Q: What does transition-state theory on r2SCAN+rVV10 (no better than guessing on published processes) give for the initial uptake of tricarbonyl(2,3-dimethylbutadiene)ruthenium after the inhibitor butanethiol (100 Pa; a full layer wherever it stays) on uncovered Cu(111) compared with a SiOCH surrogate, methylated amorphous SiO<sub>2</sub> carrying 2.8 Si-bound CH<sub>3</sub> and 1.4 OH per nm² (precursor pressure at the surface 10 Pa) (remark: this method missed its lab check on sticking probabilities; first steps on ideal surfaces, not a film's selectivity; one patch of a glass that a learned potential made; the slab may have a lower form; this approach missed its lab check on selectivity; uptake on Cu(111) is rough; uptake on SiOCH may be too low)?
A: The base-10 logarithm of the uptake rate on Cu(111) relative to SiOCH at 150 °C is -48.9.